Computed values

Within MACE-MPA-0 (machine-learned potential), Mg2CeCu9 (P63/mmc) (-2% biaxial strain in the (11-20) plane) is found to have an energy relative to the unstrained structure of 6.071 meV/atom and a half-trace of the in-plane stress tensor (compression negative) of -3.305 GPa.
Within MACE-MPA-0+D3(BJ) (machine-learned potential), Mg5Zn2O7 (C2/m) (+4.5% uniaxial strain along [010]) is found to have an energy relative to the unstrained structure of 11.11 meV/atom and a uniaxial stress (tension positive) of 7.771 GPa.
Within MACE-MPA-0 (machine-learned potential), Cd5HgS3Te3 (P3m1) (+2% biaxial strain in the (11-20) plane, other dimensions held) is found to have an energy relative to the unstrained structure of 6.605 meV/atom and a half-trace of the in-plane stress tensor (compression negative) of 1.599 GPa.
La2RuAlO6 (I4/m) (-1.2% uniaxial strain along [001]) was studied in MACE-MPA-0 (machine-learned potential), where its energy relative to the unstrained structure equals 1.194 meV/atom and its uniaxial stress (tension positive) equals -2.721 GPa.
ordered ScIn0.5Ga0.5O3 (P-3m1) (+2% biaxial strain in the (0001) plane) was studied in LDA, where its energy relative to the unstrained structure equals 11.66 meV/atom and its half-trace of the in-plane stress tensor (compression negative) equals 7.802 GPa.
Within SevenNet-0 (machine-learned potential), sinoite (Si2N2O) (+2% uniaxial strain along [010]) is found to have an energy relative to the unstrained structure of 3.298 meV/atom and a uniaxial stress (tension positive) of 4.348 GPa.
Within MS2, Si2GeSn (P-4m2) (+2% biaxial strain in the (001) plane, other dimensions held) is found to have an energy relative to the unstrained structure of 9.682 meV/atom and a half-trace of the in-plane stress tensor (compression negative) of 3.196 GPa.
ordered GaAs0.6Sb0.4 (R3m) (+1% biaxial strain in the (0001) plane, other dimensions held) was studied in PBE, where its energy relative to the unstrained structure equals 1.851 meV/atom and its half-trace of the in-plane stress tensor (compression negative) equals 1.230 GPa.
A 2D form of ordered Hf0.8Zr0.2S2 (+2% uniaxial strain in its plane, at right angles to a shortest lattice vector) was studied in LDA, where its energy relative to the unstrained structure equals 3.489 meV/atom and its uniaxial stress as force per unit width (positive for tension) equals 1.596 N/m.
Within PET-OMat-S (machine-learned potential), TiMo (C2/m) (+2.25% uniaxial strain along [001], other dimensions held) is found to have an energy relative to the unstrained structure of 4.831 meV/atom and a uniaxial stress (tension positive) of 4.182 GPa.
PdAuPb4 (I422) (+2.4% biaxial strain in the (001) plane) was studied in EAM (force field) (remark: doubtful: it relaxed to a cell whose proportions differ from the given one's by over 8%), where its energy relative to the unstrained structure equals 5.311 meV/atom and its half-trace of the in-plane stress tensor (compression negative) equals 1.376 GPa.
skutterudite RhSb3 (-1.2% biaxial strain in the (001) plane) was studied in MACE-MPA-0 (machine-learned potential), where its energy relative to the unstrained structure equals 5.305 meV/atom and its half-trace of the in-plane stress tensor (compression negative) equals -2.821 GPa.
anatase (TiO2) (+0.8% biaxial strain in the (100) plane) was studied in Buckingham (force field), where its energy relative to the unstrained structure equals 1.732 meV/atom and its half-trace of the in-plane stress tensor (compression negative) equals 2.995 GPa.
Within PBE, GeHf5N8 (I-4) (+2% biaxial strain in the (001) plane, other dimensions held) is found to have an energy relative to the unstrained structure of 8.367 meV/atom and a half-trace of the in-plane stress tensor (compression negative) of 5.250 GPa.
Co5Ge2Si3 (P4/mmm) (+2.25% biaxial strain in the (001) plane, other dimensions held) was studied in SevenNet-0 (machine-learned potential), where its energy relative to the unstrained structure equals 13.15 meV/atom and its half-trace of the in-plane stress tensor (compression negative) equals 7.866 GPa.
Within GFN1-xTB (tight binding), 4H-SiC (+3.6% biaxial strain in the (0001) plane, other dimensions held) is found to have an energy relative to the unstrained structure of 44.03 meV/atom and a half-trace of the in-plane stress tensor (compression negative) of 16.05 GPa.
Within GFN1-xTB (tight binding), In4As3P (P-43m) (+0.8% biaxial strain in the (001) plane) is found to have an energy relative to the unstrained structure of 0.476 meV/atom and a half-trace of the in-plane stress tensor (compression negative) of 0.373 GPa.
NaLi2H3 (P-3m1) (-2% uniaxial strain along [11-20]) was studied in PBE, where its energy relative to the unstrained structure equals 0.845 meV/atom and its uniaxial stress (tension positive) equals -1.381 GPa.
ZrSSe (C2/m) (+1.5% uniaxial strain along [010]) was studied in PET-OMat-S+D3(BJ) (machine-learned potential), where its energy relative to the unstrained structure equals 1.711 meV/atom and its uniaxial stress (tension positive) equals 1.577 GPa.
InGaZnO4 (R3m) (-0.75% uniaxial strain along [1-100]) was studied in PET-OMat-S (machine-learned potential), where its energy relative to the unstrained structure equals 0.333 meV/atom and its uniaxial stress (tension positive) equals -1.144 GPa.
Pb3Ti2SnO9 (Cm) (+1.5% shear strain between [001] and [010]) was studied in r2SCAN, where its energy relative to the unstrained structure equals 0.640 meV/atom and its τ equals 1.317 GPa.
InGa3Al2N6 (P-4m2) (+3% biaxial strain in the (001) plane) was studied in MACE-MPA-0 (machine-learned potential), where its energy relative to the unstrained structure equals 13.37 meV/atom and its half-trace of the in-plane stress tensor (compression negative) equals 5.805 GPa.
monoclinic WO3 (P21/c) (-1% biaxial strain in the (001) plane) was studied in CHGNet 0.3.0 (machine-learned potential) (remark: doubtful), where its energy relative to the unstrained structure equals 2.237 meV/atom and its half-trace of the in-plane stress tensor (compression negative) equals -3.099 GPa.
Within MACE-MPA-0 (machine-learned potential), Co2NiSn2S2 (C2/m) (+2% uniaxial strain along [001]) is found to have an energy relative to the unstrained structure of 2.538 meV/atom and a uniaxial stress (tension positive) of 2.535 GPa.